r2SCAN ΔSCF on r2SCAN+rVV10 geometries run on unpassivated silicon (100) in the p(2×2) tilted-dimer structure, Cl atom (in Cl5Si2; bonded to Si; Cl-Si 2.07 Å; one of 4 alike) of reacted Si2Cl6 (split into Cl5Si2 (on Si) and Cl (on Si)), surface concentration Γ = 0.85 nm⁻² (remark: not checked against measurements; other products may be lower) finished: E_B(Cl 2p3/2) − E_B(Cl 2p3/2, Cl bonded to Si in Si2Cl6 gas) = -1.65 eV, initial-state contribution to the Cl 2p3/2 core-level shift relative to Cl bonded to Si in gas-phase Si2Cl6 = 0.11 eV, final-state component ΔE_final of the Cl 2p3/2 shift from Cl bonded to Si in Si2Cl6 gas = -1.76 eV